Calculated properties

| crystal | space group | case | method | remark | result |
|---|---|---|---|---|---|
| hafnon (hafnium(IV) silicate) | - | Co_{Hf}, charge-state-specific ground-state geometry | DD-r²SCAN | the supercell may bias an open shell's anisotropy; not checked against measurements | lowest principal value of the elastic dipole tensor for q = -2, E_F = E_VBM (positive = expansive) 2.2 eV; middle principal elastic dipole moment at charge -2, Fermi level at VBM (sign convention: positive expands the crystal) 3.4 eV; highest principal component of the elastic dipole tensor, P_max (charge state -2, Fermi level at the valence band maximum, positive for expansion of the host) 10.1 eV |
| gallium monoarsenide | - | nearest-neighbor Si_{As}–Sn_{Ga} pair, charge-state-specific ground-state geometry | DD-r²SCAN | - | lowest principal elastic dipole moment at charge 0 (positive sign: defect expands the lattice) 4.4 eV; intermediate principal elastic dipole component, charge 0 (sign convention: positive = expansive) 4.4 eV; largest principal value of the elastic dipole tensor in charge state 0 (positive for lattice expansion) 4.7 eV |
| low quartz (silicon(IV) oxide) | - | nearest-neighbor Ge_{Si}–N_{O} pair, charge-state-specific ground-state geometry | DD-r²SCAN | the supercell may bias an open shell's anisotropy; not checked against measurements | lowest principal elastic dipole moment at charge 0 (positive sign: defect expands the lattice) -0.2 eV; intermediate principal elastic dipole component, charge 0 (sign convention: positive = expansive) 0.7 eV; largest principal value of the elastic dipole tensor in charge state 0 (positive for lattice expansion) 3.2 eV |
| diamond cubic Si | Fd-3m | S on Si's site next to interstitial Ni, in its lowest form at each charge | DD-r²SCAN | - | lowest principal value of the elastic dipole tensor for q = +2, E_F = E_VBM (positive = expansive) 1.6 eV; middle principal elastic dipole moment at charge +2, Fermi level at VBM (sign convention: positive expands the crystal) 3.7 eV; highest principal component of the elastic dipole tensor, P_max (charge state +2, Fermi level at the valence band maximum, positive for expansion of the host) 7.1 eV |